Computed values

| crystal | space group | case | theory | remark | result | observed |
|---|---|---|---|---|---|---|
| LaYAsSb | R3m | neutral Y-on-La antisite, 28-atom cell | r2SCAN | - | mean outward displacement of first-shell atoms from the defect site -0.070 Å; displacement d_max of the most displaced host atom 0.075 Å | - |
| Se₇Ta₂TeW₂ | Pm, #6 | Nb_{Ta} center (next to 6 Se), x_Nb = 25% | r2SCAN | - | D(E) averaged from about 0.4 eV below to about 0.4 eV above EF 0.424 states/eV per atom | - |
| F₃Pd(10-10) surface | P321, #150 | 15.6 Å thick film | r2SCAN | - | surface energy γ 0.39 J/m2 | - |
| HgSe₂Te₃Zn₄(11-20) surface | R3m, #160 | 8.5 Å thick film | HISS | - | computed E_gap 2.50 eV | - |
| CoPdMnNi | C2/m | - | PBEsol | - | unit-cell edge length a 4.426 Å; unit-cell parameter b 2.553 Å; c 16.52 Å; density 9.969 g cm⁻³; mean NN distance 2.461 Å; mean interatomic distance between cobalt and its 12 nearest neighbouring atoms 2.492 Å | - |
| LiAlTe2 | I-42d | (110) surface, 20.2 Å film | HISS | - | computed minimum vertical band gap 3.293 eV | - |
| CoFe₃Mn₃(11-20) surface | R3m, #160 | 3.6 Å thick film | PBEsol | not the ground state; doubtful | mean NN distance 2.305 Å; distance between the top and bottom atomic planes of the slab 2.758 Å; closest atom–atom distance 2.191 Å | - |
| MoPdTi₂(110) surface | Fm-3m, #225 | 6.6 Å thick film | HSE06 | - | computed E_gap 0.00 eV | - |
| InPd₆Sb | P-6m2, #187 | Zn_{In} center, 1/6 substitution | PBEsol | - | D(E) averaged from about 0.4 eV below to about 0.4 eV above EF 0.478 states/eV per atom | - |
| Rh2O3(II)-type Al₂O₃ | - | - | r2SCAN+D3(BJ) | - | computed largest spacing between adjacent energy levels near the Fermi level 6.653 eV; computed E_gap (HOMO-LUMO) 6.653 eV | Al2O3 (α, R-3c): band gap = 8.8 eV (300 K) |
| In₃Ir₄Sn₃ | P2/m, #10 | - | r2SCAN | - | unit-cell edge length a 5.560 Å; unit-cell parameter b 4.492 Å; c 7.795 Å; density 12.53 g cm⁻³; mean NN distance 2.714 Å; angle β between the conventional lattice vectors a and c 90.14 degrees | - |
| Ba₂O₆RuZr | Fm-3m, #225 | Zr_{Ba}[0] center, simulation box of 30 atoms | PBEsol | - | D(E) averaged from about 0.4 eV below to about 0.4 eV above EF 0.340 states/eV per atom; spin polarisation near the Fermi level -64.01 %; net μ_spin per cell 4 Bohr magnetons; maximum spin magnetic moment on a single atom 0.959 Bohr magnetons | - |
| Al₄Co₂CuRu(100) surface | I4/mmm, #139 | 5.9 Å thick film | r2SCAN | - | magnetic moment 0.23 Bohr magnetons per atom | - |
| BaNb₆O₉Zn | Pmm2, #25 | intermediate defect pair | PBEsol | - | D(E) averaged from about 0.4 eV below to about 0.4 eV above EF 0.322 states/eV per atom | - |
| AlMoO₈Sr₄ | Cmmm, #65 | Moᵢ[0] center, vs. pure elements, 28 atoms/cell | BEEF-vdW | doubtful: it includes the strain energy of another functional's geometry | defect formation energy 8.91 eV | - |
| anti-CdI2-type OTi₂ | P-3m1, #164 | H_{O} center, 1/9 substitution | PBEsol+DMFT | - | largest persistent d-electron local moment in the paramagnet 0.110 Bohr magnetons; maximum short-time (τ = 0) d-shell moment 1.604 Bohr magnetons | - |
| InLu₂N₅Sc₂ | C2, #5 | - | PBEsol | doubtful | electron effective mass m* 0.30 m0 | - |
| NiAs-type SeTi | - | Cu_{Ti} center, 1/18 substitution | vdW-DF3-opt1 | - | D(E) averaged from about 0.4 eV below to about 0.4 eV above EF 0.726 states/eV per atom | - |
| NiSn | P6₃/mmc, #194 | - | PBEsol | - | D(E) averaged from about 0.4 eV below to about 0.4 eV above EF 0.473 states/eV per atom | - |
| AsCo₂MgP | Fmm2, #42 | - | PBEsol+DMFT | - | largest persistent d-electron local moment in the paramagnet 0.209 Bohr magnetons; maximum short-time (τ = 0) d-shell moment 1.353 Bohr magnetons; mass enhancement m*/m 1.379 | - |
| Hf4VN4 | I4/m | (100) surface, 10.3 Å film | PBEsol | - | E_vac − EF 2.66 eV | - |
| AgAl | Pmmn, #59 | Va_{Ag}[0] center, simulation box of 32 atoms | r2SCAN | - | mean outward displacement of first-shell atoms from the defect site -0.048 Å; displacement d_max of the most displaced host atom 0.098 Å | - |
| CdHgMg₂Se₄ | I-4, #82 | - | r2SCAN | - | C33 63.50 GPa; C44 23.61 GPa; isotropic Poisson ratio (VRH) 0.356; polycrystalline longitudinal sound velocity 3.758 km s⁻¹; polycrystalline transverse sound velocity 1.779 km s⁻¹; θD from elastic constants 197.1 K | - |
| NiPd₃Si₄ | I4mm, #107 | - | r2SCAN | - | E_f -0.41 eV/atom | - |
| HfNbPdTi | P4mm, #99 | - | r2SCAN | - | unit-cell edge length a 3.267 Å; c 6.609 Å; density 10.02 g cm⁻³; mean NN distance 2.810 Å; closest atom–atom distance 2.787 Å | - |
| BaYAgSe3 | Cmcm | (110) surface, 4.0 Å film | r2SCAN+rVV10 | - | surface energy γ 0.82 J/m2 | - |
| Fe₂NbPd | P4/mmm, #123 | Nb_{Pd}[0] center, simulation box of 32 atoms | r2SCAN | - | mean outward displacement of first-shell atoms from the defect site 0.043 Å; displacement d_max of the most displaced host atom 0.063 Å | - |
| CrRh₄ | - | (110)-oriented slab, ~13 Å thick ({210} of the parent cubic lattice), outermost Rh replaced by Ir | LDA | - | computed E_gap 0.00 eV | - |
| K₂NbO₆Ta | Imm2, #44 | - | RPA@r2SCAN | - | alloy formation enthalpy from the Amm2 parent compounds KNbO₃ and KTaO₃ -0.041 meV per atom | - |
| Mn₄V₃W | Pmmm, #47 | Va_{V}[0] center (14-fold site), vs. pure elements, 32 atoms/cell | r2SCAN | - | defect formation energy 3.59 eV | - |
| CoPbSn | P4/mbm, #127 | - | optB88-vdW | doubtful: it includes the strain energy of another functional's geometry | E_f 0.14 eV/atom | - |
| GdKS₂ | R-3m, #166 | - | PBEsol | - | maximum spin magnetic moment on a single atom 6.927 Bohr magnetons | - |